First-principles data

We ran r2SCAN+rVV10 on O/CoSi$_2$(111) (Si-Co-Si trilayer termination) at 3.6 O nm⁻², from the clean surface (1.10 nm^2 surface supercell) (remark: a rebuilt layer, which a real surface needn't reach; from a provisional projection) and found that its initial mean ICOHP of intact Si–Co backbonds, surface Si later bonded to 1 added O is -2.43 eV and its ⟨ICOHP⟩ of intact Si–Co backbonds, after modification, surface Si with 1 added O is -2.22 eV.